O vacancy with 2 Al substituting for 2 adjacent Hf near the monoclinic HfO₂(001)/amorphous SiO₂ interface, within monoclinic HfO₂, 0.7 Å away from interface no. 1 | HISS (remark: one site in one model; a metastable level in HSE06; involves a charge at which the stack's own anions bond to each other; the same calculation in HSE06 missed its lab check) | ε(+2/+1) − E_VBM (monoclinic HfO₂): 1.93 eV